Simulation summary

SevenNet-l3i5 (machine-learned potential) run on HfO2 (Pbcn) finished: energy of formation = -3.54 eV per atom [measured: HfO2 (monoclinic, P21/c): formation enthalpy -1144.7 kJ/mol (298 K)]
MACE-MPA-0 (machine-learned potential) run on monoclinic InGa2AlSb4 (Cm), uniaxially strained by +0.5% along [100] finished: energy relative to the unstrained cell = 0.186 meV/atom, uniaxial stress, positive in tension = 0.379 GPa